First-principles data

Formula	Symmetry	System	observed	Theory	Result
triclinic Sr16Bi8Sc7RhO48	P-1	-	-	r²SCANh	calculated E_g^SOC 1.90 eV; ρ 6.49 g/cm³; ΔE vs. competing phases 4 meV/atom
monoclinic Ca2MgCrO6	P2_1/c	-	-	r²SCAN+U	ρ 3.90 g/cm³; ΔE vs. competing phases 154 meV/atom
triclinic GdIn11Ge6Te35Se	P1	-	-	r²SCAN+rVV10	ρ 5.28 g/cm³; ΔE vs. competing phases 127 meV/atom; cohesive energy 2.96 eV/atom
Zr6AgAu2	Fmmm	-	-	DFT (r2SCAN)	rigidity modulus 45 GPa; Young's modulus 121 GPa
MnSnO4	Pbcn	-	-	r²SCAN+rVV10	V/N 10.4 Å³/atom
orthorhombic ZnBeS2	Pna2_1	Li incorporated on the Be sublattice	-	r²SCAN+rVV10, against HSE06's band edges	acceptor ionization energy ΔE_A from the valence band edge 0.49 eV; depth of the defect's deepest level from the nearer band edge 0.49 eV
rhombohedral YAuO2	R-3m	-	-	hybrid DFT (HSE06)	calculated direct gap E_g^dir 3.60 eV; calculated E_g^SOC 3.32 eV; ρ 8.01 g/cm³
orthorhombic CuBe2AlS4	Pmn2_1	-	-	DFT (r2SCAN)	CB to CB+1 separation ΔE at the CBM k-point 0.10 eV; minimum VB1–VB2 splitting over states near the VBM 0.05 eV; m_h* along the lightest direction 0.73 m_e; highest hole effective mass in any crystal direction 9.89 m_e; energy separation between the VBM and the opposite-spin valence band edge 0.00 eV; separation ΔE between the top valence band and the next lower band at the hole band edge 0.10 eV
L10 NiPd	-	-	-	DFT (r2SCAN)	V/N 12.9 Å³/atom
triclinic FeSi22O44(PO4)	P1	-	-	r²SCAN, with HSE06's ε∞	ε_s 4.6
orthorhombic W3CoB3	Cmcm	neutral B vacancy	-	DFT (r2SCAN)	neutral vacancy formation energy E_f for the highest-electronegativity element 1.45 eV; total magnetic moment difference (cell with one vacancy minus perfect cell) 0.00 Bohr magnetons
monoclinic GeSi3HBr	P2_1/m	-	-	hybrid DFT (HSE06)	V/N 25.3 Å³/atom
orthorhombic MgGaAlO4	Imma	H in an interstitial position	-	DFT (r2SCAN)	interstitial hydrogen binding energy -3.12 eV; change in cell volume induced by one extra hydrogen atom 2.9 Å3; change in total cell magnetisation on addition of one hydrogen atom 1 Bohr magnetons
tetragonal Mn3Al3Ge (001)	P4/nmm	-	-	DFT (r2SCAN)	workfunction 4.72 eV
hexagonal BaSr2CuSbTe2	P6_3/mmc	-	-	r²SCAN+rVV10	calculated direct gap E_g^dir 1.22 eV
BiGaF8	C2/m	-	-	DFT (r2SCAN)	r2SCAN electronic dielectric constant 2.19
monoclinic Cr8Ni3Al (001)	C2/m	-	-	DFT (r2SCAN)	γ_surf 2.11 J/m^2
hexagonal Sc2BAs3O12	P6_3/m	-	-	DFT (r2SCAN)	ρ 3.52 g/cm³; ΔE vs. competing phases 12 meV/atom; cohesive energy 5.41 eV/atom
Mg11InSe4S8	P1	no spin	-	r²SCANh	V/N 24.2 Å³/atom
rhombohedral Ni4Ga3Si	R3	-	-	DFT (r2SCAN)	total magnetic moment per atom 0.00 μB/atom
rhombohedral Ba2La2Bi3	R-3m	-	-	r²SCAN+rVV10	ρ 6.31 g/cm³; ΔE vs. competing phases 125 meV/atom; cohesive energy 4.03 eV/atom
orthorhombic Y2Ge5 (110)	Pmmn	-	-	DFT (r2SCAN)	workfunction 3.76 eV
hexagonal Sc5AgPb3	P6_3/mcm	-	-	DFT (r2SCAN)	maximum local magnetic moment 0.46 Bohr magnetons; magnetization 0.11 T; absolute value of the spin polarization at E_F 78 %; lowest energy among non-FM spin configurations, referenced to FM 18 meV per magnetic atom
rhombohedral Ga2(SeO4)3 (gallium selenate)	R-3	-	density 4.1 g/cm³ (rhombohedral, powder)	DFT (r2SCAN)	ρ 4.08 g/cm³; ΔE vs. competing phases -18 meV/atom; cohesive energy 3.82 eV/atom